DFT results

LAK ΔSCF on r²SCAN geometries predicts that a Zn atom (neighbours O at 1.90, 1.91 and 2.12 Å; H at 1.63 Å; nearest metal Ga at 3.00 Å; 1.63 Å from the defect) at an O vacancy holding two H (charge 0; as two H on metals; the missing O was bonded to 2 Ga and 1 Zn; nearest metals Ga at 1.7 Å, Ga at 1.9 Å, Zn at 2.0 Å, Zn at 3.8 Å and In at 3.9 Å) in amorphous InGaZnO4 (remark: not checked against measurements; a learned potential made the glass) has a Zn 2p core-level binding energy shift relative to the Zn average in the defect-free film of 0.41 eV.